Simulation summary

antipolar orthorhombic (Pbca) Hf0.5Zr0.5O2 with uncompensated vacancies on 3.12% of the O sites, clamped to the polar phase's (001) plane at -2% biaxial strain, in its own lowest orientation, one quasi-random Hf16Zr16O62 cell / r2SCAN+rVV10 / average Bader charge of Hf: 2.72 e / average Bader charge of Zr: 2.54 e / average Bader charge of O: -1.36 e